compound	system	theory	remark	average phonon-defect scattering rate at 1 THz [ns⁻¹]	average phonon-defect scattering rate at 1.5 THz [ns⁻¹]	average phonon-defect scattering rate at 2 THz [ns⁻¹]	average phonon-defect scattering rate at 3 THz [ns⁻¹]	average phonon-defect scattering rate at 4 THz [ns⁻¹]	average phonon-defect scattering rate at 6 THz [ns⁻¹]
hexagonal gallium mononitride	Pt_Ga center, charge state -1, 2 unpaired electrons, free-carrier scattering neglected, defect concentration 1 × 10²⁰ cm⁻³	HSE06 (partly with r2SCAN force constants) + T-matrix and Boltzmann transport	the same calculation in r2SCAN missed its lab check on dopants that give free carriers; the defect's scattering is probably a little low; leaves out scattering by the defect's spin or reorientation	9.9	470	55	63	81	69